Calculated properties

| compound | symmetry | case | method | remark | result |
|---|---|---|---|---|---|
| HfSnO4 | P-4m2 | at 5 GPa | PBE | - | calculated minimum vertical band gap 2.280 eV |
| MgO₂Zn | P3m1 | +2% equibiaxial strain in (0001) | PBEsol+D3 | doubtful: it relaxed to a cell whose proportions differ from the given one's by over 8% | lowest ω_opt(Γ) (< 0 if imaginary) 179.5 cm⁻¹ |
| CuInSn₂ | P6̄m2 | - | PBEsol | - | calculated band gap 0.0 eV |
| CdO₂Zn | P3m1 | -1.5% equibiaxial strain in (0001) | PBE+D3(BJ) | - | strain energy 3.174 meV/atom; average in-plane stress (σ_xx + σ_yy)/2 (tensile > 0) -2.088 GPa |